Crystal; Symmetry; System; Functional; Remark; Result
baddeleyite (ZrO2); -; silicon on the zirconium site neighboring hafnium on the zirconium site (Si_Zr–Hf_Zr), charge -1, spin 1/2, about C1 symmetry, nucleus: O with 1 Si at 1.66 Å, 1 Hf at 2.12 Å and 1 Zr at 2.22 Å, 1.66 Å from the atom with the most spin; HSE06; -; "isotropic ¹⁷O hyperfine coupling a -63.0 MHz; axial ¹⁷O hyperfine coupling b (A∥ = a + 2b) -8.77 MHz; quadrupole coupling eQVzz/h of ¹⁷O -3.28 MHz; field-gradient asymmetry η 0.57; net spin on the atom (in its Voronoi cell) 0.054 electrons; net s spin on the atom (in its PAW sphere) 0.007 electrons"
m-HfO2; -; zirconium on the hafnium site neighboring zirconium on the hafnium site (Zr_Hf–Zr_Hf), charge -1, spin 1/2, about C1 symmetry, nucleus: O with 2 Hf at 2.00 to 2.10 Å and 1 Zr at 2.09 Å, 2.09 Å from the atom with the most spin; r²SCAN on HSE06 geometries; in a test radical the isotropic part was over 25% off the all-electron value; "isotropic ¹⁷O hyperfine coupling a -5.11 MHz; axial ¹⁷O hyperfine coupling b (A∥ = a + 2b) -3.42 MHz"
ordered Hf0.5Zr0.5O2; Pc; tungsten on the hafnium site neighboring strontium on the hafnium site (W_Hf–Sr_Hf), polar orthorhombic phase, Hf and Zr in alternate (001) planes, charge -2, spin 1, about C1 symmetry, nucleus: O with 1 Zr at 1.97 Å, 1 W at 2.00 Å and 1 Sr at 2.26 Å, 2.0 Å from the atom with the most spin; HSE06; -; "isotropic ¹⁷O hyperfine coupling a -0.37 MHz; axial ¹⁷O hyperfine coupling b (A∥ = a + 2b) -2.87 MHz; quadrupole coupling eQVzz/h of ¹⁷O -2.80 MHz; field-gradient asymmetry η 0.56; net spin on the atom (in its Voronoi cell) 0.084 electrons; net p spin on the atom (in its PAW sphere) 0.030 electrons"
corundum (Al2O3); -; osmium on the aluminum site (Os_Al), charge 0, spin 1/2, about C3 symmetry, nucleus: O with 3 Al at 1.82 to 1.96 Å and 1 Os at 2.02 Å, 2.02 Å from the atom with the most spin, mean of 3 alike; PBEsol on HSE06 geometries; -; "isotropic ¹⁷O hyperfine coupling a -1.66 MHz; axial ¹⁷O hyperfine coupling b (A∥ = a + 2b) -5.91 MHz; quadrupole coupling eQVzz/h of ¹⁷O -3.16 MHz; net spin on the atom (in its Voronoi cell) 0.042 electrons"
β-Ga2O3; C2/m; C on O's site next to C on O's site, charge +1, spin 1/2, on the O site with 3 Ga at a mean 1.91 Å and the O site with 3 Ga at a mean 1.91 Å, about Ci symmetry, nucleus: O with 4 Ga at 1.90 to 2.11 Å, 3.18 Å from the atom with the most spin, mean of 2 alike; HSE06; -; "isotropic ¹⁷O hyperfine coupling a -10.5 MHz; axial ¹⁷O hyperfine coupling b (A∥ = a + 2b) -2.32 MHz; quadrupole coupling eQVzz/h of ¹⁷O -2.60 MHz; field-gradient asymmetry η 0.53; net spin on the atom (in its Voronoi cell) 0.015 electrons; net s spin on the atom (in its PAW sphere) 0.001 electrons"